First-principles data

| Formula | Space group | System | Method | Result |
|---|---|---|---|---|
| Ge2C3 | R3m | - | rev-vdW-DF2 | average volume per atom 11.4 Å3/atom |
| (100)-oriented CoB surface | Pnma, #62 | 7.6 Å film | LDA | work function 4.33 eV |